Computed values

Task: estimate the DFT (LDA) result for tetragonal AsIn4P2Sb (space group P-42m) (remark: doubtful: it includes the strain energy of another functional's geometry).
Answer: formation energy -0.13 eV/atom